compound & case & functional & remark & result \\
\hline
InGaZnO$_4$ (amorphous) & reaction Ga-O + H2 → Ga-H + H-O of one molecule with one Ga-O bond, at one 1.86 Å bond picked as typical, with the attacked Ga bonded to 4 O, and the leaving O to 2 Ga, 1 Zn and 1 In at angles of 83°, 98° and 116° to the bond & r2SCAN+rVV10 & a learned potential made the glass; other bonds change too; reducing the cations instead may be far more favourable; the attacked bond doesn't fully break & ZPE correction to the TS energy (relative to the gas-phase molecule and the empty glass) 0.13 eV; ZPVE contribution to the reaction energy ΔE$_r$ (w.r.t. the gas-phase reactant and guest-free glass) 0.23 eV \\
hydrogenated amorphous silicon carbide (SiC:H) with 42% H (modelled as Si40C44H60) & reaction Si-Si + H2 → Si-H + H-Si of one molecule with one Si-Si bond, at one 2.28 Å bond picked as typical, with the attacked Si bonded to 2 C and 2 Si, and the leaving Si to 3 C and 1 Si at angles of 103°, 112° and 117° to the bond & r2SCAN+rVV10 & the glass is a bond-switching model; other bonds change too; leaves out any barrier to the bond's final parting & ZPE correction to the TS energy (relative to the gas-phase molecule and the empty glass) 0.10 eV \\
bare Ru(0001) & reaction C6H6N* + NH3 → aniline + NH2* at a full inhibitor layer of aniline (bound by aniline → C6H6N* + ½ H2; 1.9 per nm²), 1.57 nm² cell & r2SCAN+rVV10 & - & zero-point energy difference between the transition state and the separated reactants 0.00 eV \\
amorphous Al2SiO5 & reaction Si-O + NH3 → Si-NH2 + H-O of one molecule with one Si-O bond, at one 1.57 Å bond picked as typical, with the attacked Si bonded to 4 O, and the leaving O to 1 Si and 1 Al at an angle of 162° to the bond & r2SCAN+rVV10 & a learned potential made the glass; other bonds change too; the attacked bond doesn't fully break & ZPE correction to the TS energy (relative to the gas-phase molecule and the empty glass) 0.05 eV; ZPVE contribution to the reaction energy ΔE$_r$ (w.r.t. the gas-phase reactant and guest-free glass) 0.14 eV \\
α-cristobalite SiO$_2$(101) with 4.9 Q3 silanols (single Si-OH) per nm² & reaction O-Sn(NMe2)3* + H → O-Sn(NMe2)2* + HNMe2 (ligand's removal by a hydrogen atom; following O-H* + Sn(NMe2)4 → O-Sn(NMe2)3* + HNMe2; the grafted Sn is bonded to one O of the surface), slab model with a 1.63 nm² lateral cell & r2SCAN+rVV10 & - & ΔE$_{ZPE}$ of the TS with respect to the separated reactants 0.07 eV; ΔZPE of reaction (separated reactants → separated products) 0.28 eV \\
amorphous SiO_x (x = 1.75) in a supercell of composition Si$_{40}$O$_{70}$ & reaction Si-O + HF → Si-F + H-O of one molecule with one Si-O bond, breaking one 1.63 Å bond, chosen for its low saddle-point energy, between an attacked Si with 4 O ligands and a leaving O linking 2 Si at an angle of 119° & r2SCAN+rVV10 & the glass is a bond-switching model; the attacked bond doesn't fully break & ZPE correction to the TS energy (relative to the gas-phase molecule and the empty glass) -0.01 eV; ZPVE contribution to the reaction energy ΔE$_r$ (w.r.t. the gas-phase reactant and guest-free glass) 0.10 eV \\
Cu(100), with half a layer of Cl in fourfold hollows (c(2×2)) & reaction Cl* + H2 → H* + HCl, 1.01 nm² of surface per supercell & r2SCAN+rVV10 & - & zero-point energy difference between the transition state and the separated reactants 0.05 eV \\
In$_2$O$_3$ (amorphous) & reaction In-O + H2O → In-OH + H-O of one molecule with one In-O bond, at one representative 2.23 Å In–O bond, attacked In coordinated by 6 O, leaving O by 4 In at 101°, 103° and 114° to that bond & r2SCAN+rVV10 & a learned potential made the glass; other bonds change too; rough, as the saddle's unstable mode wasn't resolved; includes a lasting rearrangement of the glass & ZPE correction to the TS energy (relative to the gas-phase molecule and the empty glass) 0.11 eV \\
amorphous Hf2Si2O5N2 & reaction Hf-N + H2O → Hf-OH + H-N of one molecule with one Hf-N bond, at one 2.01 Å bond picked for a low transition state, with the attacked Hf bonded to 3 O and 2 N, and the leaving N to 4 Hf at angles of 96°, 103° and 151° to the bond & r2SCAN+rVV10 & a learned potential made the glass; other bonds change too; the attacked bond doesn't fully break & ZPE correction to the TS energy (relative to the gas-phase molecule and the empty glass) -0.01 eV; ZPVE contribution to the reaction energy ΔE$_r$ (w.r.t. the gas-phase reactant and guest-free glass) 0.14 eV \\
Si(100)-(2×1), with one Cl on each dimer atom & etch step (*Ge)SiCl3 + Cl(g) → *Ge• + SiCl4(g) (Cl• breaking the last Si-Ge back bond, from the Si side; once the site has reacted with 2 Cl2; Ge in place of two of the site's Si neighbours), 1.18 nm² cell & r2SCAN+rVV10 & includes the strain of a crowded layer; without the halogen atom's spin-orbit coupling & ZPVE correction to the saddle-point energy relative to isolated reactants 0.00 eV; ΔZPE_ads (before reaction) 0.01 eV; ΔZPE of reaction (separated reactants → separated products) 0.03 eV \\
amorphous SiOCN with 11% H (modelled as Si40O40N18C10H14) & reaction Si-N + H2O → Si-OH + H-N of one molecule with one Si-N bond, at one 1.68 Å bond picked for a low transition state, with the attacked Si bonded to 3 O and 1 N, and the leaving N to 1 H and 2 Si at angles of 118° and 125° to the bond & r2SCAN+rVV10 & the glass is a bond-switching model; the attacked bond doesn't fully break & ZPE correction to the TS energy (relative to the gas-phase molecule and the empty glass) 0.02 eV; ZPVE contribution to the reaction energy ΔE$_r$ (w.r.t. the gas-phase reactant and guest-free glass) 0.18 eV \\
H-containing amorphous SiBCN (8 at.% H, simulated as Si$_{28}$B$_{24}$N$_{54}$C$_8$H$_{10}$) & reaction Si-C + H2 → Si-H + H-C of one molecule with one Si-C bond, one bond chosen as representative, 1.9 Å long, coordination 3 N + 1 C at the attacked Si and 2 B + 2 Si at the leaving C, angles to the bond at that C 99°, 107°, 119° & r2SCAN+rVV10 & the glass is a bond-switching model; other bonds change too; this glass's gap and easiest reactions may be those of defects & ZPE correction to the TS energy (relative to the gas-phase molecule and the empty glass) 0.17 eV \\
organosilicate glass (SiCOH) with 25% of the bridging O atoms replaced by CH$_2$ (Si$_{32}$C$_{16}$O$_{48}$H$_{32}$ supercell) & reaction Si-O + HF → Si-F + H-O of one molecule with one Si-O bond, at a typical Si–O–Si linkage of 144°, breaking bond 1.63 Å, target Si bonded to 4 O, leaving O to 2 Si & r2SCAN+rVV10 & the glass is a bond-switching model; the highest of 2 saddles; rough, as the saddle's unstable mode wasn't resolved & ZPE correction to the TS energy (relative to the gas-phase molecule and the empty glass) 0.10 eV \\
hydrogenated amorphous silicon carbonitride (SiCN:H) with 21% H (modelled as Si46N32C26H28) & reaction Si-N + HF → Si-F + H-N of one molecule with one Si-N bond, at one 1.81 Å bond picked for a low transition state, with the attacked Si bonded to 2 N and 2 C, and the leaving N to 3 Si at angles of 95° and 130° to the bond & r2SCAN+rVV10 & the glass is a bond-switching model; this glass's gap and easiest reactions may be those of defects; the highest of 2 saddles & ZPE correction to the TS energy (relative to the gas-phase molecule and the empty glass) 0.08 eV \\
Zn$_2$SiO$_4$ (amorphous) & reaction Si-O + HF → Si-F + H-O of one molecule with one Si-O bond, scission of one typical 1.63 Å bond, first shell of attacked Si: 4 O, of departing O: 1 Si + 2 Zn, O-centered angles involving this bond 122° and 129° & r2SCAN+rVV10 & a learned potential made the glass; other bonds change too; rough, as the saddle's unstable mode wasn't resolved; a higher saddle may lie on the way & ZPE correction to the TS energy (relative to the gas-phase molecule and the empty glass) 0.11 eV \\
amorphous Si$_{28}$B$_6$P$_4$O$_{75}$ (BPSG, 3 B : 2 P : 14 Si) & reaction Si-O + H2O → Si-OH + H-O of one molecule with one Si-O bond, at a typical Si–O–Si linkage of 143°, breaking bond 1.62 Å, target Si bonded to 4 O, leaving O to 2 Si & r2SCAN+rVV10 & the glass is a bond-switching model; rough, as the saddle's unstable mode wasn't resolved & ZPE correction to the TS energy (relative to the gas-phase molecule and the empty glass) 0.06 eV \\
amorphous HfSiO4 & reaction Hf-O + NH3 → Hf-NH2 + H-O of one molecule with one Hf-O bond, at one 2.07 Å bond picked as typical, with the attacked Hf bonded to 6 O, and the leaving O to 1 Si and 2 Hf at angles of 100° and 141° to the bond & r2SCAN+rVV10 & a learned potential made the glass; the attacked bond doesn't fully break & ZPE correction to the TS energy (relative to the gas-phase molecule and the empty glass) 0.03 eV \\
FSG dielectric (SiOF) with [F] = 7 at.% (Si$_{36}$F$_8$O$_{68}$) & reaction Si-O + HCl → Si-Cl + H-O of one molecule with one Si-O bond, at a typical Si–O–Si linkage of 142°, breaking bond 1.62 Å, target Si bonded to 4 O, leaving O to 2 Si & r2SCAN+rVV10 & the glass is a bond-switching model; the highest of 2 saddles & ZPE correction to the TS energy (relative to the gas-phase molecule and the empty glass) 0.01 eV \\
clean Si(001)-2×1 & reaction H2O(g) → OH* + H* (dissociative adsorption) at neighbouring atoms of two dimers in one row (bare Ge and bare Ge), 2.36 nm² cell & r2SCAN+rVV10 & - & ΔE$_{ZPE}$ of the TS with respect to the separated reactants -0.06 eV \\
amorphous organosilicate dielectric (SiCOH) averaging 0.33 methyl groups per silicon atom (simulated as Si$_{30}$C$_{10}$O$_{55}$H$_{30}$) & reaction Si-O + NH3 → Si-NH2 + H-O of one molecule with one Si-O bond, breaking one 1.62 Å bond, chosen for its low saddle-point energy, between an attacked Si with 4 O ligands and a leaving O linking 2 Si at an angle of 122° & r2SCAN+rVV10 & the glass is a bond-switching model & ZPE correction to the TS energy (relative to the gas-phase molecule and the empty glass) -0.03 eV; ZPVE contribution to the reaction energy ΔE$_r$ (w.r.t. the gas-phase reactant and guest-free glass) 0.09 eV \\
MgAl$_2$O$_4$ (amorphous) & reaction Mg-O + H2O → Mg-OH + H-O of one molecule with one Mg-O bond, for one 2.27 Å bond chosen for a low-energy transition state, attacked Mg bonded to 5 O, leaving O bonded to 2 Al and 2 Mg at 86°, 89° and 127° to that bond & r2SCAN+rVV10 & a learned potential made the glass; other bonds change too; rough, as the saddle's unstable mode wasn't resolved & ZPE correction to the TS energy (relative to the gas-phase molecule and the empty glass) 0.04 eV \\
hydrogenated amorphous silicon carbonitride (SiCN:H) with 39% H (modelled as Si36N22C28H54) & reaction Si-N + HBr → Si-Br + H-N of one molecule with one Si-N bond, at one 1.76 Å bond picked for a low transition state, with the attacked Si bonded to 1 H, 1 N and 2 C, and the leaving N to 3 Si at angles of 112° and 128° to the bond & r2SCAN+rVV10 & the glass is a bond-switching model; rough, as the saddle's unstable mode wasn't resolved; a higher saddle may lie on the way & ZPE correction to the TS energy (relative to the gas-phase molecule and the empty glass) 0.14 eV \\
TiO$_2$ (amorphous) & reaction Ti-O + H2 → Ti-H + H-O of one molecule with one Ti-O bond, breaking one 1.83 Å bond, chosen for its low saddle-point energy, between an attacked Ti with 6 O ligands and a leaving O linking 2 Ti at an angle of 146° & r2SCAN+rVV10 & a learned potential made the glass; other bonds change too; reducing the cations instead may be far more favourable; the attacked bond doesn't fully break; a higher saddle may lie on the way & ZPE correction to the TS energy (relative to the gas-phase molecule and the empty glass) 0.11 eV \\
amorphous SiO2 with one OH group to six Si (modelled as Si36O75H6) & reaction Si-O + HF → Si-F + H-O of one molecule with one Si-O bond, at one 1.62 Å bond picked as typical, with the attacked Si bonded to 4 O, and the leaving O to 2 Si at an angle of 131° to the bond & r2SCAN+rVV10 & the glass is a bond-switching model; the attacked bond doesn't fully break & ZPE correction to the TS energy (relative to the gas-phase molecule and the empty glass) 0.01 eV; ZPVE contribution to the reaction energy ΔE$_r$ (w.r.t. the gas-phase reactant and guest-free glass) 0.09 eV \\